When orthorhombic CuZnGaS3 in C222_1 (temperature: 300, carriers: electrons, doping: 19) is calculated with DFT (r2SCAN), the electron mobility μ_e at 300 K along the second-highest-mobility axis (AMSET) is 415 cm2/V·s, the POP share of the total electron scattering rate at 300 K (pure crystal) is 94 %, the electron POP scattering rate at 300 K (undoped crystal) is 20.1 per ps, the electron drift mobility μ computed using AMSET at a carrier density of 10¹⁹ cm⁻³ and 300 K is 256 cm2/V·s, the σ (AMSET, n_e = 10¹⁹ cm⁻³, T = 300 K) is 409 S/cm and the maximum n-type power factor along the best axis at 300 K (AMSET) is 6.2 μW/(cm K²).